Simulation summary

Compound, Case, Theory, Remark, Change in the ferromagnetic slab's spin magnetic moment on monolayer formation [μB per molecule]
pristine (111) facet of Ni, "ordered monolayer of the carboxylic acid C5H10O2 (R-COOH → RCOO* + ½ H2, R = butyl), Γ = 4.81 molecules nm⁻², 1/cell", rev-vdW-DF2, not checked against measurements; uncertain by about 0.2 μB, 0.2